Simulation summary

At the PBE level, tetragonal B₄FeMnMo₄ (space group P4/m) shows a formation energy of -0.47 eV per atom.

According to r2SCAN, rhombohedral ordered Sc₀.₅In₀.₅N (space group R-3m) (remark: doubtful: it includes the strain energy of another functional's geometry) has a formation energy of -1.03 eV per atom.

At the PET-OMat-S (machine-learned potential) level, monoclinic ordered KCuCl₁.₅Br₁.₅ (space group Cm) shows a formation energy of -1.11 eV per atom.

At the PBE level, hexagonal NiPb₃Pr₅ (space group P6₃/mcm) shows a formation energy of -0.51 eV per atom.

At the LDA level, GaIn2N3 (space group Cmcm) (remark: doubtful: it includes the strain energy of another functional's geometry) shows a formation energy of -0.16 eV per atom.

At the PW91 level, hexagonal AlC₄SiW₆ (space group P-6m2) (remark: doubtful: it includes the strain energy of another functional's geometry) shows a formation energy of 0.13 eV per atom.

According to PBEsol, tetragonal AgCuGa₂Se₄ (space group I-4) has a formation energy of -0.43 eV per atom.

At the PBE+D3(BJ) level, tetragonal BiLaOTe₂ (space group P4/nmm) shows a formation energy of -1.58 eV per atom.

At the MACE-MPA-0 (machine-learned potential) level, trigonal MoPtSeTe₃ (space group P3m1) (remark: doubtful: it includes the strain energy of another functional's geometry) shows a formation energy of -0.16 eV per atom.

At the PBE level, tetragonal Bi₂GaTl (space group P4/mmm) shows a formation energy of 0.07 eV per atom.

At the PBEsol level, tetragonal Ba₂O₆SnZr (space group P4/mmm) shows a formation energy of -2.89 eV per atom.

At the PET-OMAD-S (machine-learned potential) level, AgCuI2 (space group P3m1) shows a formation energy of -0.26 eV per atom.